{"compound": "In4Sn2GaBi", "space_group": "P-4m2, #115", "method": "PBEsol", "remark": "doubtful: the cell and its end members may not have kept one structure", "alloy formation enthalpy from the P4/mmm parent compounds In6GaBi and Sn6GaBi [meV per atom]": 6.096}